Computed values

1. YSc4InN6 (space group Cm, monoclinic): AM05 CBM effective mass 0.27 m_0
2. phoenicochroite (CrPb2O5), -0.8% uniaxial strain along [100]: PET-MAD-S 1.6 (machine-learned potential) E_strain 0.223 meV/atom, stress along the uniaxial loading direction (positive for tension) -0.540 GPa
3. NaLi3H8N4 (space group C2, monoclinic): HSE06 calculated band gap E_g 4.17 eV
4. Ba3Rh2CrO9 (space group P6_3/mmc, hexagonal): PBE+U total magnetic moment per atom 0.00 Bohr magnetons per atom